Compound	Space group	Functional	Result
orthorhombic molybdenum rhenium gallium germanide (MoReGa5Ge)	Cmmm	r2SCAN	energy of formation -0.06 eV/atom
hexagonal titanium tantalum sulfide (Ti2TaS3)	P-6m2	r2SCAN	net moment 0.00 μB/atom
cubic tantalum hydride (TaH2)	Fm-3m	PBEsol, at 300 K with vibrations	volume at 300 K with vibrations by PBEsol 7.76 Å³ per atom
BiI2Cl	Imm2	r2SCAN	mean electron mass 0.26 m_e
SnO	Iba2	r²SCAN, averaged at 300 K	mean hole mass 0.91 mₑ
trigonal Pd2Ga3 intermetallic	P-3m1	PBEsol, quasi-harmonic to first order	mean linear thermal expansion at 300 K by PBEsol 13.3 10⁻⁶/K; mean linear thermal expansion from 300 to 1000 K by PBEsol 13.6 10⁻⁶/K; mean Grüneisen parameter at 300 K by PBEsol 1.90; thermal pressure coefficient at 300 K by PBEsol 4.73 MPa/K
orthorhombic ThReZn intermetallic	Imma	r²SCAN+rVV10	volume 19.3 Å³/atom
K4CdP2	R-3m	HSE06	theoretical band gap 1.52 eV
orthorhombic ordered InI0.5Br0.5	Amm2	r²SCAN, of the electrons alone	birefringence 0.325; refractive index 2.901
rhombohedral strontium tin sulfide (SrSn3S4)	R3m	r2SCAN	volume 27.4 Å³/atom
Li2ThSb2	P-3m1	r²SCAN+rVV10, harmonic	lowest optical phonon at Γ (negative if imaginary) by r2SCAN 97 cm⁻¹; highest phonon at Γ without the LO shift by r2SCAN 313 cm⁻¹; lowest phonon among the waves that double the cell (negative if imaginary) by r2SCAN 29 cm⁻¹; most imaginary phonon (negative, or 0 if there is none) by r2SCAN 0 cm⁻¹; top of the phonon spectrum by r2SCAN 342 cm⁻¹; mean phonon frequency by r2SCAN 178 cm⁻¹
orthorhombic sodium copper sulfide (NaCuS)	Pnma	r²SCAN+rVV10 with independent particles and HSE06's gap, at long wavelengths	long-wave birefringence by independent particles 0.424; long-wave refractive index by independent particles 2.12